Simulation summary

With r²SCAN, we obtain for Ag2Au5La5 (No. 12) a zz component of the Ag electric-field-gradient tensor in its principal axis system of 13.5 ×10²¹ V/m² and an asymmetry parameter of the electric field gradient at Ag of 0.64.
Calculations on CaF6Rh (No. 149) with r²SCAN yield a zz component of the Ca electric-field-gradient tensor in its principal axis system of -1.20 ×10²¹ V/m², an asymmetry parameter of the electric field gradient at Ca of 0.00, an absolute value of the nuclear quadrupole coupling constant of calcium of 1.19 MHz, a position of the highest-frequency peak in the calcium NQR spectrum of 0.255 MHz, a zz component of the Rh electric-field-gradient tensor in its principal axis system of 24.7 ×10²¹ V/m² and an asymmetry parameter of the electric field gradient at Rh of 0.00.
Calculations on CuLa4Pd3 (No. 25) with r²SCAN yield an average La Bader charge of 1.33 e, an average Pd Bader charge of -1.42 e and an average Cu Bader charge of -1.08 e.
Calculations on La5NiZn4 (No. 123) with r²SCAN yield a width of the hyperbolic frequency range of 0.00 eV and an average interband ε₂ between 800 and 2500 nm of 35.
With r2SCAN+rVV10 shifted to the HSE06 gap, we obtain for CH3O4PZn (R-3) an ordinary-ray index of refraction at a wavelength of 589 nm of 1.67 and a c-axis refractive index at 589 nm of 1.69.
Calculations on C17H14O (No. 2) with r2SCAN with spin–orbit coupling yield a hole-band spin splitting of 0.00 meV, a valence-band spin-splitting constant of 0.00 eV Å, an energy separation of the spin-split conduction bands of 0.00 meV and a CB spin-splitting coefficient α of 0.00 eV Å.
With r²SCAN, we obtain for Cu5Mg2Zn (No. 123) an average volume per atom of 13.2 A^3/atom.
With r2SCAN+U, we obtain for AgCuF6Fe (No. 15) a theoretical band gap Eg of 1.05 eV.